{"compound": "a-InGaZnO4 obtained at a quenching rate of 3 K ps⁻¹", "system": "Ga atom (with a share of the trapped electrons; neighbours O at 1.89, 1.91 and 1.95 Å; nearest metal Ga at 2.57 Å; 1.49 Å from the defect) at an O vacancy (charge 0; the missing O was bonded to 1 In and 2 Ga; nearest metals Ga at 1.5 Å, Ga at 1.7 Å, In at 2.4 Å, In at 3.2 Å and Ga at 3.6 Å)", "method": "DFT (r2SCAN)", "remark": "not checked against measurements; a learned potential made the glass; with the core hole its sign may differ", "initial-state gallium 1s core-electron binding energy minus its mean value in the film without defects [eV]": 0.58, "initial-state Ga 1s core-level binding energy shift relative to the same atom in the defect-free structure [eV]": 0.17}